According to PBEsol, tetragonal BeInAlSe4 in I-4 has a bulk modulus of 45 GPa.